First-principles data

## ordered RbTa0.5Nb0.5O3 [Fm-3m, #225]
PBE results
bulk modulus K: 177 GPa

## Si2GeO6 [C2, #5], biaxial ε∥ = +2.4%, (001) plane
PBEsol results
remark: doubtful
direction-averaged hole mass mh (harmonic mean): 3.183 m₀

## cubic Laves phase MgZn2, -3% (001) biaxial strain, out-of-plane dimension fixed
r2SCAN results
mean nearest-neighbour distance: 2.640 Å
distance from zinc to the closest atom in its first coordination shell: 2.494 Å
maximum first-shell Zn–neighbour separation r_max: 2.533 Å

## CuPt-ordered In0.5Ga0.5Sb, biaxial ε∥ = -1.5%, (0001) plane
r2SCAN results
lowest zone-center optical phonon frequency (negative if imaginary): 38.68 cm^-1

## ordered Mg0.5Zn0.5Te [P3m1, #156]
PBE results
low-frequency dielectric constant: 10

## ordered KCl0.5Br0.5 [R-3m, #166], ε_[11-20] = +1.5%, uniaxial
SevenNet-l3i5+D3(BJ) (machine-learned potential) results
E(ε) − E(0): 0.408 meV atom⁻¹
σ (uniaxial, tension positive): 0.265 GPa

## IrNiSi4 [P4/mmm]
PBE results
volume: 15 Å^3/atom

## aluminum phosphide [R-3m, #166]
PBE+D3(BJ) results
conduction-band effective mass: 0.21 m₀

## Sc4InB2N7 [Cm, #8], biaxial ε∥ = +1%, (001) plane
PBE results
maximum first-shell B–neighbour separation r_max: 1.421 Å
lattice strain perpendicular to the (001) planes: -0.894 %

## Pb2TiSnO6 [Pmm2], -1.2% biaxial strain in the (001) plane
PBEsol results
a: 3.950 Å
lattice constant b: 7.833 Å
lattice parameter c: 4.234 Å
crystal density: 8.582 g/cm3
mean nearest-neighbour distance: 2.040 Å
distance from oxygen to the closest atom in its first coordination shell: 1.763 Å

## MgZn5O6 [P-3m1, #164]
rigid-ion Morse (force field) results
volume: 9 Å^3/atom

## CaCdO2 [P4/mmm, #123], using the CaCuO2 cell parameters
vdW-DF-cx results
remark: doubtful: the k-mesh, or the interpolation on it, may be too coarse
electronic density of states near the Fermi level (within about 0.2 eV): 0.138 states/eV per atom

## ordered Cd0.5Zn0.5Te [R3m, #160]
HSE06@PBE results
calculated direct band gap: 1.537 eV

## ordered Ba0.5Ca0.5ZrO3 [Amm2, #38]
SevenNet-l3i5 (machine-learned potential) results
lowest zone-center optical phonon frequency (negative if imaginary): -93.75 cm^-1

## Ba3Sn2Te7 [I4/mmm, #139]
r2SCAN results
remark: doubtful
electronic density of states near the Fermi level (within about 0.4 eV): 0.314 states/eV per atom

## GeBi2SeTe3 [Imm2, #44]
PBEsol results
remark: without LO-TO splitting
maximum zone-center phonon frequency (no LO-TO splitting): 195 cm^-1